vdW-DF-cx run on (110)-oriented Ta₅Fe surface [P4/mmm, #123], 6.7 Å slab finished: magnetization M = 0.06 μB per atom
r²SCAN run on YFe4Ge2, (100) film, about 7 Å thick, with Pb for the outermost Ge finished: magnetization M = 1.26 μB per atom
GGA-PBEsol run on (101̄0)-oriented URuGa surface [P6̄2m, #189], 17.4 Å slab finished: magnetization M = 0.51 μB per atom
HISS run on MgV₄S₈ [F4̄3m, #216] finished: magnetization M = 0.46 μB per atom
r²SCAN run on CoCu₃Al₅ [I4̄m2, #119] finished: magnetization M = 0.18 μB per atom
GGA-PBEsol run on (101̄0)-oriented Ta₂Mn₃Si surface [P6₃/mmc, #194], 8.3 Å slab finished: magnetization M = 0.62 μB per atom
r²SCAN run on (100)-oriented SrFeB surface [P4/nmm, #129], 3.7 Å slab (remark: doubtful) finished: magnetization M = 0.55 μB per atom
GGA-PBEsol run on MoFe2Pt3 [P4/mmm], (110) surface, 5.7 Å film finished: magnetization M = 1.11 μB per atom
GGA-PBEsol run on (112̄0)-oriented CrN₂ surface [P6̄m2, #187], 5.4 Å slab finished: magnetization M = 0.30 μB per atom
r²SCAN run on Ti3VFe4 [P4/mmm] (remark: doubtful) finished: magnetization M = 0.11 μB per atom
HSE run on GdCu2In [Fm-3m], (110) surface, 9.3 Å film finished: magnetization M = 1.87 μB per atom
r²SCAN run on Rh2Co3Ni [P3m1], (11-20) surface, 7.7 Å film finished: magnetization M = 1.36 μB per atom
r²SCAN run on FeCo₄Ni₈ [C2/m, #12] finished: magnetization M = 1.21 μB per atom
HSE run on LaNiO₆I [P312, #149] finished: magnetization M = 0.22 μB per atom
HSE03 run on (112̄0)-oriented Pt₃Ni surface [R3̄m, #166], 4.1 Å slab finished: magnetization M = 0.75 μB per atom
GGA-PBEsol run on (010)-oriented V₂HfMoO₈ surface [Cmm2, #35], 10.0 Å slab finished: magnetization M = 0.28 μB per atom
GGA-PBEsol run on (112̄0)-oriented Co₅Cu surface [P6̄m2, #187], 4.9 Å slab finished: magnetization M = 1.47 μB per atom
r2SCAN+rVV10 run on CaMnOS [Cmc21], (100) surface, 5.6 Å film (remark: not the ground state) finished: magnetization M = 1.25 μB per atom
PBEsol+U run on (010)-oriented Li₂UBr₆ surface [C2/m, #12], 11.7 Å slab finished: magnetization M = 0.22 μB per atom
HISS run on Eu₄Zn₇CuGa₈ [I4̄2m, #121] (remark: not the ground state) finished: magnetization M = 1.41 μB per atom
r²SCAN run on MnAl₄, thin film exposing the (110) face, roughly 9 Å in thickness, a {210} face of the cubic parent, outermost aluminum substituted with indium finished: magnetization M = 0.50 μB per atom
HSE run on (100)-oriented FeIr₂ surface [C2/m, #12], 9.3 Å slab (remark: not the ground state) finished: magnetization M = 1.42 μB per atom
GGA-PBEsol run on YFe₄Sn₆, thin film exposing the (001) face, thickness: approx. 9 Å, indexing: ordered cell, substitution: Si for outermost Sn finished: magnetization M = 0.53 μB per atom
r²SCAN run on (110)-oriented WFePt₂ surface [P4/mmm, #123], 7.7 Å slab finished: magnetization M = 0.85 μB per atom
r²SCAN run on Co₄Cu₃ [R3̄m, #166] finished: magnetization M = 1.01 μB per atom
r²SCAN run on Co3Pt4Cu [P4/mmm], (110) surface, 9.5 Å film finished: magnetization M = 0.96 μB per atom
r²SCAN run on (100)-oriented FeCo₈ surface [I4/mmm, #139], 14.8 Å slab finished: magnetization M = 1.90 μB per atom
GGA-PBEsol run on CoNi₄Cu₃ [P3m1, #156] finished: magnetization M = 0.46 μB per atom
r²SCAN run on FeIr2Pt [I-4m2], (100) surface, 5.7 Å film finished: magnetization M = 1.01 μB per atom
BEEF-vdW run on (110)-oriented FeCo₂Ni surface [P4mm, #99], 5.2 Å slab finished: magnetization M = 1.71 μB per atom
GGA-PBEsol run on Fe₃Ir₈, thin film exposing the (100) face, roughly 8 Å in thickness, a {510} face of the cubic parent, outermost iridium substituted with rhodium finished: magnetization M = 0.74 μB per atom
HSE run on (110)-oriented Sc₂CrF₈ surface [C2/m, #12], 10.2 Å slab finished: magnetization M = 0.36 μB per atom